DFT results

Compound, Symmetry, System, Method, Remark, Result
Sn₂HfPb₃S₉, No. 65, -, rVV10, doubtful, electronic DOS in a window of about ±0.4 eV centered on the Fermi energy 0.267 states/eV per atom
Cu₂AgSb, No. 156, under uniaxial strain of -1.5% in the [112̄0] direction, DFT (LDA), -, electronic DOS in a window of about ±0.4 eV centered on the Fermi energy 0.364 states/eV per atom
Al₆Ti₃Hf₃C₁₀, No. 156, at a pressure of 10 GPa, DFT (r2SCAN), -, electronic DOS in a window of about ±0.4 eV centered on the Fermi energy 0.101 states/eV per atom
HgLiTe, Pnma, -, LAK, -, electronic DOS in a window of about ±0.4 eV centered on the Fermi energy 0.270 states/eV per atom
Pd₃Co₂Si₁₀, No. 139, -0.8% (001) biaxial strain, DFT (r2SCAN), -, electronic DOS in a window of about ±0.4 eV centered on the Fermi energy 0.253 states/eV per atom; E(ε) − E(0) 0.761 meV per atom; average of the two in-plane principal stresses (tension taken as positive) -0.818 GPa
SnWSe₄, No. 31, constrained to the WSnS₄ lattice, rev-vdW-DF2, -, electronic DOS in a window of about ±0.4 eV centered on the Fermi energy 0.464 states/eV per atom
NbTaTi₂Se₈, No. 12, -, DFT-PBEsol, doubtful, electronic DOS in a window of about ±0.4 eV centered on the Fermi energy 0.550 states/eV per atom
Ta3Nb3C2B4, P-3m1, -, DFT (r2SCAN), -, electronic DOS in a window of about ±0.4 eV centered on the Fermi energy 0.312 states/eV per atom
Ti₃WSe₅Te₃, No. 156, at a pressure of 2 GPa, rVV10, -, electronic DOS in a window of about ±0.4 eV centered on the Fermi energy 0.565 states/eV per atom
Zr₃CN₂, No. 12, -, PW91, -, electronic DOS in a window of about ±0.4 eV centered on the Fermi energy 0.294 states/eV per atom
Sn₂CuAu, No. 156, under uniaxial strain of +2% in the [0001] direction, DFT (r2SCAN), -, electronic DOS in a window of about ±0.4 eV centered on the Fermi energy 0.322 states/eV per atom; uniaxial stress (tension positive) 2.662 GPa
VTi₅O₁₀, No. 38, -, DFT-PBEsol, -, electronic DOS in a window of about ±0.4 eV centered on the Fermi energy 0.585 states/eV per atom; spin polarization near the Fermi level 51.55 %
Co₆LiP₄, No. 187, -, DFT (LDA), -, electronic DOS in a window of about ±0.4 eV centered on the Fermi energy 0.596 states/eV per atom
NbTaC₂, No. 8, -, DFT-PBE, -, electronic DOS in a window of about ±0.4 eV centered on the Fermi energy 0.330 states/eV per atom
Ba2LaCu3O7, Pmmm, "+3% biaxial strain in the (001) plane, other dimensions held", DFT-PBE, doubtful, electronic DOS in a window of about ±0.4 eV centered on the Fermi energy 0.435 states/eV per atom
beta-GeTe, -, -1.5% (001) biaxial strain, DFT (r2SCAN), -, electronic DOS in a window of about ±0.4 eV centered on the Fermi energy 0.137 states/eV per atom
AlBSb₂, No. 38, -, DFT-PBE, doubtful, electronic DOS in a window of about ±0.4 eV centered on the Fermi energy 0.331 states/eV per atom
CoNi7Al8, Pmmm, -0.5% biaxial strain in the (001) plane, DFT-PBE, -, electronic DOS in a window of about ±0.4 eV centered on the Fermi energy 0.465 states/eV per atom; spin polarization near the Fermi level -2.18 %; highest spin moment of any atom 0.510 Bohr magnetons; E(ε) − E(0) 0.334 meV per atom; average of the two in-plane principal stresses (tension taken as positive) -0.782 GPa
MoTiSr₃O₇, No. 107, -, WC, -, electronic DOS in a window of about ±0.4 eV centered on the Fermi energy 0.231 states/eV per atom
ZrTiN2, Cmmm, +0.5% biaxial strain in the (010) plane, DFT-PBEsol, -, electronic DOS in a window of about ±0.4 eV centered on the Fermi energy 0.384 states/eV per atom; E(ε) − E(0) 0.831 meV per atom; average of the two in-plane principal stresses (tension taken as positive) 2.646 GPa
ReMoO6, P21/m, +2.25% shear strain between [001] and [010], DFT-PBE, -, electronic DOS in a window of about ±0.4 eV centered on the Fermi energy 0.175 states/eV per atom; E(ε) − E(0) 4.054 meV per atom; tangential stress 4.153 GPa
Fe7Rh4Ni3, Pm, on the lattice of Fe7Co4Ni3, RPBE, -, electronic DOS in a window of about ±0.4 eV centered on the Fermi energy 1.110 states/eV per atom; spin polarization near the Fermi level 11.38 %; highest spin moment of any atom 2.347 Bohr magnetons
GaMg₁₄Ba, No. 38, +0.5% (010) biaxial strain, vdW-DF, -, electronic DOS in a window of about ±0.4 eV centered on the Fermi energy 0.462 states/eV per atom
Nb₅HfN₆, No. 12, under uniaxial strain of -3.6% in the [100] direction, DFT (r2SCAN), -, electronic DOS in a window of about ±0.4 eV centered on the Fermi energy 0.321 states/eV per atom